DFT results

* K2Hg2AsSb [P3m1], (11-20) surface, 4.7 Å film: DFT (PBEsol) ionization potential (IP) 3.40 eV
* monoclinic Mo2W3S6Se4 [Cm], sheet, 1 layer: HSE06+D3(BJ) ionization potential (IP) 5.91 eV
* LiBaP [P63/mmc], (11-20) surface, 11.2 Å film: HSEsol ionization potential (IP) 3.35 eV
* monoclinic Al3GaInSb5(010) slab [Cm], 4.4 Å film: HSE06 hybrid DFT ionization potential (IP) 5.42 eV
* monoclinic CdAg2GeSeTe3(010) slab [Cm], 4.4 Å film: DFT (PBEsol) ionization potential (IP) 5.25 eV
* Cs2CrF6 [Fm-3m], (110) surface, 9.4 Å film: HSE06 hybrid DFT ionization potential (IP) 8.54 eV
* In3Al2PAs4 [Imm2], (100) surface, 6.2 Å film: DFT (PBEsol) ionization potential (IP) 5.08 eV
* alpha-anhydrous magnesium chloride, sheet, 1 layer: HSE06+D3 ionization potential (IP) 9.22 eV
* orthorhombic RbCsTe3(110) slab [Cmc21], 13.7 Å film: DFT (PBEsol) ionization potential (IP) 3.99 eV
* 2H-vanadium(IV) selenide [P63/mmc], sheet, 1 layer: r²SCAN+D3(BJ)-ATM ionization potential (IP) 5.89 eV
* monoclinic CdGePAs(010) slab [Cc], 8.2 Å film: HSEsol ionization potential (IP) 5.58 eV
* BaZrWN4 [P21/m], (110) surface, 8.0 Å film: HSE12s (remark: doubtful: the cells may differ in a second way, such as a distortion that only some of them made, so their differences needn't come from the stated change) ionization potential (IP) 4.28 eV
* monoclinic LaK3F6(010) slab [C2/m], 6.7 Å film: HSE06 hybrid DFT ionization potential (IP) 8.54 eV
* InAl3As3Sb [Cm], (010) surface, 10.4 Å film: vdW-DF-cx ionization potential (IP) 5.22 eV
* WMoS2Te2 [P2/m], sheet, 1 layer: HISS (remark: doubtful) ionization potential (IP) 4.87 eV
* SnZrO3 [R-3], sheet, 3 layers: r²SCAN+rVV10 ionization potential (IP) 5.15 eV
* rhombohedral ordered Hf0.25Zr0.75S2 [R-3m], sheet, 1 layer: rVV10 ionization potential (IP) 6.51 eV
* Sr2SbBr, (001) film, about 10 Å thick ({100} on the underlying cubic axes), with P for the outermost Sb: HSE06 hybrid DFT ionization potential (IP) 3.76 eV
* ordered Hf0.75Zr0.25S2, Se at the S position (Se_S) (next to 2 Hf and 1 Zr) in a sheet, 1 in 24: r2SCAN meta-GGA ionization potential (IP) 6.70 eV
* In5N3P2 [R3m], (11-20) surface, 7.5 Å film: r²SCAN+D3(BJ)-ATM ionization potential (IP) 5.36 eV
* thallous fluoride, (010) film, about 9 Å thick: DFT-LDA ionization potential (IP) 5.76 eV
* Sb4SSeTe4, sheet: DFT (PBEsol) (remark: doubtful) ionization potential (IP) 4.90 eV
* monoclinic TiK2Br4I2(001) slab [C2/m], 18.7 Å film: MS0 ionization potential (IP) 6.29 eV
* orthorhombic VIn2O5(001) slab [Cmcm], 15.4 Å film: r2SCAN meta-GGA ionization potential (IP) 5.29 eV